With PBEsol, we obtain for the W_Al defect in zinc-blende aluminum phosphide (substituted fraction x = 1/27) (remark: doubtful) a substitution energy E_sub of 3.7 eV.